Computed values

Calculations on BaBe2P2O8 [P-3m1, No. 164] with derived from AFQMC on cohesion (with the RPA's size correction) yield a correlation component E_coh^corr of the cohesive energy of 1.82 eV atom⁻¹.

With derived from AFQMC on cohesion (with the RPA's size correction), we obtain for Ag3Cl2F [I4/mmm, No. 139] a correlation component E_coh^corr of the cohesive energy of 1.15 eV atom⁻¹.

With derived from AFQMC on cohesion (with the RPA's size correction), we obtain for stannite Cu2ZnGeS4 [I-42m] a correlation component E_coh^corr of the cohesive energy of 1.76 eV atom⁻¹.

With derived from AFQMC on cohesion (with the RPA's size correction), we obtain for LiCdSb [P63mc] a correlation component E_coh^corr of the cohesive energy of 1.19 eV atom⁻¹.

With derived from AFQMC on cohesion (with the RPA's size correction), we obtain for ZnHgSeS [R3m, No. 160] a correlation component E_coh^corr of the cohesive energy of 1.17 eV atom⁻¹.

With derived from AFQMC on cohesion (with the RPA's size correction), we obtain for Cu2SrGeS4 [I-42m, No. 121] a correlation component E_coh^corr of the cohesive energy of 1.71 eV atom⁻¹.

With derived from AFQMC on cohesion (with the RPA's size correction), we obtain for double perovskite MoZnBa2O6 a correlation component E_coh^corr of the cohesive energy of 2.57 eV atom⁻¹.

With derived from AFQMC on cohesion (with the RPA's size correction), we obtain for GaBe2CuS4 [I-42m, No. 121] a correlation component E_coh^corr of the cohesive energy of 1.51 eV atom⁻¹.